{"formula": "Al2 Fe1 Ir2 Pd1 Ti2", "sg": "P-4m2", "case": "-2% equibiaxial strain in (001)", "xc": "SevenNet-l3i5 (machine-learned potential)", "ΔE vs. the undeformed cell [meV per atom]": 1.818, "average in-plane stress (tensile positive) [GPa]": -0.825}
{"formula": "beta-cristobalite silica", "sg": "I-42d", "case": "under biaxial strain of +4.5% in the (110) plane, other dimensions fixed", "xc": "MACE-MPA-0 (machine-learned potential)", "ΔE vs. the undeformed cell [meV per atom]": 17.35, "average in-plane stress (tensile positive) [GPa]": 3.791}
{"formula": "wurtzite silicon carbide", "case": "+1% uniaxial strain parallel to [11-20]", "xc": "PBEsol+D3", "ΔE vs. the undeformed cell [meV per atom]": 1.321, "longitudinal stress in uniaxial tension (+) or compression (−) [GPa]": 4.671}
{"formula": "N1 Ni2 Si2 Sr1", "sg": "I4/mmm", "case": "+3% uniaxial strain parallel to [100]", "xc": "MACE-MPA-0 (machine-learned potential)", "ΔE vs. the undeformed cell [meV per atom]": 4.542, "longitudinal stress in uniaxial tension (+) or compression (−) [GPa]": 3.319}
{"formula": "α-lithium oxide", "case": "+1.5% uniaxial strain parallel to [001]", "xc": "PBEsol", "ΔE vs. the undeformed cell [meV per atom]": 1.144, "longitudinal stress in uniaxial tension (+) or compression (−) [GPa]": 3.044}
{"formula": "Sn2SiGe5", "sg": "Cm", "case": "+3% biaxial strain in the (001) plane", "xc": "LDA", "ΔE vs. the undeformed cell [meV per atom]": 15.97, "average in-plane stress (tensile positive) [GPa]": 3.317}
{"formula": "GaAlNAs", "sg": "R3m", "case": "+3.6% shear strain between [0001] and [11-20]", "xc": "PET-MAD-S 1.6 (machine-learned potential)", "ΔE vs. the undeformed cell [meV per atom]": 3.225, "stress in shear [GPa]": 1.836}
{"formula": "CaScZn4", "sg": "Pmmm", "case": "-2% biaxial strain in the (001) plane", "xc": "PET-MAD-S 1.6 (machine-learned potential)", "ΔE vs. the undeformed cell [meV per atom]": 5.830, "average in-plane stress (tensile positive) [GPa]": -2.566}